Calculated properties

- GaInSeTe in P3m1, #156, two-dimensional crystal, 3 layers: r2SCAN+D3(BJ)-ATM (remark: doubtful) E_vac − E_CBM 5.16 eV
- Ga2SiS in I-42d, (110) surface, 7.8 Å film: HISS E_vac − E_CBM 3.80 eV